Calculated properties

## orthorhombic Bi2MgSr2(110) surface (space group Cmc21), slab thickness = 4.7 Å
optPBE-vdW results
computed band gap: 0.8 eV

## tetragonal Cu2GeTe4Zn (space group I-4)
HISS results
remark: doubtful
computed widest gap near the Fermi level: 1.036 eV

## cubic Co2FeGa (space group Fm-3m), Hg substitutional on Ga (HgGa), sublattice concentration 1/8
MACE-MPA-0 (machine-learned potential) results
substitution energy: 2.4 eV

## tetragonal MoNb6Ru (space group I4/mmm), Ir substitutional on Ru (IrRu), sublattice concentration 1/4
HSE12s results
density of states within about 0.4 eV of the Fermi level: 0.573 states/eV per atom

## monoclinic AgAuCuSn(010) surface (space group P21/m), slab thickness = 9.0 Å
r²SCAN+SOC results
work function: 4.5 eV

## CoPdSi4 (space group R-3m)
r²SCAN results
lattice constant a: 3.858 Å
lattice constant c: 19.61 Å

## tetragonal CoIr2Mn (space group I-4m2)
r²SCAN results
remark: doubtful: it includes the strain energy of another functional's geometry
formation energy: -0.1 eV/atom

## rhombohedral boron nitride, neutral H interstitial (H_i), supercell of 50 atoms
rVV10 results
net spin moment of the cell: 0.983 μB
largest spin moment on one atom: 0.046 μB